Simulation summary

r²SCAN+rVV10 run on initially bare W(110), after adsorbing 21.2 O per nm², 0.85 nm² cell (remark: a rebuilt layer, which a real surface needn't reach; from a provisional projection; this coverage is unstable against its neighbours, or a lower structure was missed) finished: mean ICOHP of the intact back bonds to W before the modification (surface W bonded to 3 O of the added atoms) = -2.60 eV, mean ICOHP of the intact back bonds to W after the modification (surface W bonded to 3 O of the added atoms) = -2.14 eV